Calculated properties

asymmetric-dimer Si₀.₅Ge₀.₅(100)-p(2×2) dosed from the pristine state to 1.6 adsorbed H per nm², removal of one surface atom as SiH(g), 1.23 nm² slab cell | r2SCAN+rVV10 (remark: not checked against measurements; an upper bound; one random arrangement of the alloy) | removal energy (at the easiest site found, with any ligands taken from the surface) 6.40 eV
initially bare β-Si₃N₄(101̄0) surface after substitution of 3 Br for each of 1.5 N atoms per nm², removal of one surface atom as SiBr4(g), 1.32 nm² slab cell | RPBE//r2SCAN+rVV10 (remark: not checked against measurements; a rebuilt layer, which a real surface needn't reach; an upper bound) | removal energy (at the easiest site found, with any ligands taken from the surface) 6.94 eV
hydroxylated monoclinic ZrO2(-111), with 4.5 bridging OH per nm², after adsorbing 0.8 HCl per nm², removal of one surface atom as H2O(g), 1.33 nm² cell | HSE06//r2SCAN+rVV10 (remark: not checked against measurements; a rebuilt layer, which a real surface needn't reach; an upper bound) | removal energy (at the easiest site found, with any ligands taken from the surface) 1.04 eV
initially bare Si(100), with buckled dimers (p(2×2)), after adsorbing 5.1 HCl per nm², removal of one surface atom as SiCl3(g), 1.18 nm² cell | HSE06//r2SCAN+rVV10 (remark: not checked against measurements; a rebuilt layer, which a real surface needn't reach; an upper bound) | removal energy (at the easiest site found, with any ligands taken from the surface) 2.78 eV
hexagonal La₂O₃(0001), originally bare, with an adsorbed HF density of 3.3 nm⁻², removal of one surface atom as LaF3(g), 1.20 nm² slab cell | HSE06//r2SCAN+rVV10 (remark: not checked against measurements; a rebuilt layer, which a real surface needn't reach; an upper bound) | removal energy (at the easiest site found, with any ligands taken from the surface) 7.58 eV
α-quartz SiO₂(0001) surface bearing 9.7 F/nm², after uptake of 1.4 HF/nm², removal of one surface atom as H2O(g), 1.44 nm² slab cell | r2SCAN+rVV10 (remark: not checked against measurements; a rebuilt layer, which a real surface needn't reach; an upper bound) | removal energy (at the easiest site found, with any ligands taken from the surface) 0.35 eV
Mo(211) slab, initially bare, with Br surface coverage of 4.1 atoms per square nanometre, removal of one surface atom as Mo(g), 0.97 nm² slab cell | RPBE//r2SCAN+rVV10 (remark: not checked against measurements; an upper bound; r2SCAN+rVV10's magnetism here may be an artefact) | removal energy (at the easiest site found, with any ligands taken from the surface) 6.73 eV
initially bare Cu2O(111), after adsorbing 2.4 HCl per nm², removal of one surface atom as CuCl(g), 1.24 nm² cell | HSE06//r2SCAN+rVV10 (remark: not checked against measurements; a rebuilt layer, which a real surface needn't reach; an upper bound) | removal energy (at the easiest site found, with any ligands taken from the surface) 2.78 eV
Ru(101̄0) slab, initially bare, with I surface coverage of 6.5 atoms per square nanometre, removal of one surface atom as RuI4(g), 0.92 nm² slab cell | r2SCAN+rVV10 (remark: not checked against measurements; an upper bound; its electronic state is in doubt; r2SCAN+rVV10's magnetism here may be an artefact) | removal energy (at the easiest site found, with any ligands taken from the surface) 10.93 eV
initially unpassivated InP(110) with fluorine adsorbed to an areal density of 20.4 atoms/nm², removal of one surface atom as PF3(g), 1.47 nm² slab cell | RPBE//r2SCAN+rVV10 (remark: not checked against measurements; a rebuilt layer, which a real surface needn't reach; an upper bound) | removal energy (at the easiest site found, with any ligands taken from the surface) -0.58 eV
fluorinated MgO(111) surface, 13.1 bridge-bonded F per nm², carrying 1.1 adsorbed HF per nm², removal of one surface atom as MgF2(g), 0.92 nm² slab cell | HSE06//r2SCAN+rVV10 (remark: not checked against measurements; an upper bound) | removal energy (at the easiest site found, with any ligands taken from the surface) 5.01 eV
4H-SiC(000-1), with one H on each top C atom, after adsorbing 2.0 H per nm², removal of one surface atom as SiH4(g), 0.98 nm² cell | r2SCAN+rVV10 (remark: not checked against measurements; a rebuilt layer, which a real surface needn't reach; an upper bound; on the hexagonally stacked one of this polytype's two terraces) | removal energy (at the easiest site found, with any ligands taken from the surface) 5.95 eV
Nb(110) slab, initially bare, with F surface coverage of 6.5 atoms per square nanometre, removal of one surface atom as NbF3(g), 0.92 nm² slab cell | RPBE//r2SCAN+rVV10 (remark: not checked against measurements; an upper bound) | removal energy (at the easiest site found, with any ligands taken from the surface) 5.77 eV
initially bare amorphous InGaZnO4, after replacing 6.0 O per nm² by 2 Cl each, removal of one surface atom as ZnCl2(g), 1.16 nm² cell | RPBE//r2SCAN+rVV10 (remark: not checked against measurements; a rebuilt layer, which a real surface needn't reach; an upper bound; one patch of a glass that a learned potential made) | removal energy (at the easiest site found, with any ligands taken from the surface) 0.96 eV
initially bare GaAs(110), after adsorbing 11.8 F per nm², removal of one surface atom as GaF(g), 1.35 nm² cell | RPBE//r2SCAN+rVV10 (remark: not checked against measurements; a rebuilt layer, which a real surface needn't reach; an upper bound) | removal energy (at the easiest site found, with any ligands taken from the surface) 2.32 eV
initially bare diamond(100), with symmetric dimers (2×1), after adsorbing 4.0 HF per nm², removal of one surface atom as CF2(g), 1.01 nm² cell | rev-vdW-DF2//r2SCAN+rVV10 (remark: not checked against measurements; an upper bound; r2SCAN+rVV10's magnetism here may be an artefact) | removal energy (at the easiest site found, with any ligands taken from the surface) 8.32 eV